Calculated properties

triclinic MgGa2Se2Te2 [P1, triclinic], Al_Mg, 1 in 5; r²SCAN; lattice parameter a 5.842 Å; unit cell dimension b 5.972 Å; unit-cell parameter c 7.097 Å; mean distance between the dopant and its 4 nearest neighbours 2.538 Å; relative change in mean atomic volume -0.988 %
trigonal TaWN [P31m, trigonal]; r²SCAN; lattice parameter a 5.202 Å; unit-cell parameter c 4.910 Å; calculated density 16.40 g/cm3; nearest-neighbor distance averaged over all atoms 2.087 Å; minimum atomic pair distance r_min 2.041 Å
NbIr [P4/mmm], Sc substituting for Ir, 1 in 16; r²SCAN; lattice parameter a 2.883 Å; unit-cell parameter c 3.875 Å; mean distance between the dopant and its 12 nearest neighbours 2.929 Å; relative change in mean atomic volume 1.702 %
monoclinic Fe3Co3PdNi9 [Pm, monoclinic], Pt_Co (next to 1 Co, 2 Fe, 7 Ni and 2 Pd), 1 in 6; r²SCAN; lattice parameter a 7.088 Å; unit cell dimension b 3.569 Å; unit-cell parameter c 7.143 Å; mean distance between the dopant and its 12 nearest neighbours 2.586 Å; relative change in mean atomic volume 1.509 %
Heusler ScPd2Al [Fm-3m]; r²SCAN; lattice parameter a 6.342 Å; calculated density 7.416 g/cm3; nearest-neighbor distance averaged over all atoms 2.746 Å; minimum atomic pair distance r_min 2.746 Å
rhombohedral Li3MgO [R-3m, rhombohedral]; r²SCAN; lattice parameter a 5.805 Å; unit-cell parameter c 7.105 Å; calculated density 1.469 g/cm3; nearest-neighbor distance averaged over all atoms 2.222 Å; mean Mg–neighbor distance (12 nearest neighbors) 2.902 Å
monoclinic AlB2N3 [Pm, monoclinic], C_N (site 4 of 6), 1 in 36; r²SCAN; lattice parameter a 4.824 Å; unit cell dimension b 2.737 Å; unit-cell parameter c 6.685 Å; mean distance between the dopant and its 4 nearest neighbours 1.750 Å; relative change in mean atomic volume 0.307 %
rhombohedral Hg2Zn2SeTe3 [R3m, rhombohedral], As_Se, 1 in 4; r²SCAN; lattice parameter a 4.367 Å; unit-cell parameter c 43.85 Å; mean distance between the dopant and its 4 nearest neighbours 2.443 Å; relative change in mean atomic volume -0.796 %
HfZrO4 [P-4m2], under +1.2% of biaxial strain in the (001) plane; GGA-PBEsol; lattice parameter a 3.612 Å; unit-cell parameter c 5.130 Å
triclinic Sc2Hf3Co2 [P-1, triclinic]; r²SCAN; lattice parameter a 3.283 Å; unit cell dimension b 5.755 Å; unit-cell parameter c 7.842 Å; calculated density 9.247 g/cm3; nearest-neighbor distance averaged over all atoms 2.576 Å; mean Hf–neighbor distance (3 nearest neighbors) 2.597 Å
D019 trititanium aluminide; r²SCAN; lattice parameter a 5.753 Å; unit-cell parameter c 4.625 Å; vs lab value: a = 5.77, c = 4.64 Å (DO19)
orthorhombic Ti11NbNi12Ag6 [Amm2, orthorhombic]; GGA-PBEsol; lattice parameter a 8.850 Å; unit cell dimension b 9.709 Å; unit-cell parameter c 9.698 Å
hexagonal Ni3InSn2 [P6/mmm, hexagonal]; r²SCAN; lattice parameter a 5.277 Å; unit-cell parameter c 4.229 Å
rhombohedral LaScB2O6 [R-3, rhombohedral], Y_Sc, 1 in 4; r²SCAN; lattice parameter a 5.001 Å; unit-cell parameter c 16.74 Å; mean distance between the dopant and its 6 nearest neighbours 2.235 Å; relative change in mean atomic volume 2.268 %
cubic Ba2Ir3O9 [I23, cubic], Co_Ir, 1 in 6; r²SCAN; lattice parameter a 9.384 Å; mean distance between the dopant and its 6 nearest neighbours 1.906 Å; relative change in mean atomic volume -2.132 %
monoclinic Hf10VSnSb4 [C2, monoclinic], Ta_Hf (6-fold site), 1 in 20; r²SCAN; lattice parameter a 12.31 Å; unit cell dimension b 10.99 Å; unit-cell parameter c 5.585 Å; mean distance between the dopant and its 6 nearest neighbours 2.830 Å; relative change in mean atomic volume -0.742 %
orthorhombic Ga2Al2P3As [Cmm2, orthorhombic]; r²SCAN; lattice parameter a 7.804 Å; unit cell dimension b 7.805 Å; unit-cell parameter c 5.513 Å
ScAl2N3 [Cm], C substituting for N (site 2 of 6), 8.33% C; r²SCAN; lattice parameter a 11.72 Å; unit cell dimension b 3.268 Å; unit-cell parameter c 7.595 Å; mean distance between the dopant and its 4 nearest neighbours 2.040 Å; relative change in mean atomic volume 1.327 %
rhombohedral In3GaPSb3 [R3m, rhombohedral]; r²SCAN; lattice parameter a 4.446 Å; unit-cell parameter c 43.71 Å; calculated density 5.395 g/cm3; nearest-neighbor distance averaged over all atoms 2.669 Å; minimum atomic pair distance r_min 2.560 Å
demicheleite-(Br) (bismuth thiobromide), Cl_Br, 1 in 8; r2SCAN+D3(BJ); lattice parameter a 8.206 Å; unit cell dimension b 4.051 Å; unit-cell parameter c 9.839 Å; mean distance between the dopant and its 2 nearest neighbours 2.896 Å; relative change in mean atomic volume -0.697 %
tetragonal BaAg2BSe4 [I-42m, tetragonal], C_B, 1 in 4; r²SCAN; lattice parameter a 6.860 Å; unit-cell parameter c 8.041 Å; mean distance between the dopant and its 4 nearest neighbours 1.999 Å; relative change in mean atomic volume 0.303 %
monoclinic Sb4O5Cl2 [P2_1/c, monoclinic], Se_Cl, 1 in 8; r²SCAN; lattice parameter a 6.412 Å; unit cell dimension b 5.123 Å; unit-cell parameter c 13.46 Å; average distance from the dopant site to its nearest neighbor 2.825 Å; relative change in mean atomic volume -0.492 %
Cs2RbAlCl6 [Fm-3m]; r²SCAN; lattice parameter a 10.84 Å
CaIn2Ge2 [P-3m1], La substituting for Ca, 1 in 6; r²SCAN; lattice parameter a 4.473 Å; unit-cell parameter c 7.287 Å; mean distance between the dopant and its 6 nearest neighbours 3.132 Å; relative change in mean atomic volume 0.713 %